Computed values

We ran r²SCAN on NbFePb<sub>2</sub>O<sub>6</sub> (Fm-3m) (uniaxial strain ∥ [110]: +2.4%) (remark: not the ground state) and found that its atomic volume is 12.9 Å³ per atom.
When stannite-type CdCu<sub>2</sub>GeTe<sub>4</sub> (+1.2% (001) biaxial strain) is calculated with PET-OMAD-S (machine-learned potential), the atomic volume is 28.4 Å³ per atom.